DFT results

formula & space group & method & B$_{0}$ [GPa] \\
\hline
LaPtSiN & P4/nmm & DFT (r2SCAN) & 154 \\